gas-phase reaction TaHF4 → TaHF3 + F / CCSD(T)//PBE0-D3(BJ) / BDE at 298 K: 590.9 kJ mol⁻¹
gas-phase reaction HfF3Cl → HfF2Cl + F / CCSD(T)//PBE0-D3(BJ) (remark: not checked against measurements) / BDE at 298 K: 671.8 kJ mol⁻¹